r2SCAN meta-GGA run on Y3Ni [No. 62] finished: energy of formation = -0.21 eV per atom
r2SCAN meta-GGA run on purple gold (AuAl2) finished: energy of formation = -0.48 eV per atom [experiment: formation enthalpy -30.2 kcal/mol (298 K)]
r2SCAN meta-GGA run on Fe32Ge16Si16N [Immm], no spin finished: energy of formation = 0.08 eV per atom
r2SCAN+rVV10 run on CsDyZnSe3 [No. 63] finished: energy of formation = -1.66 eV per atom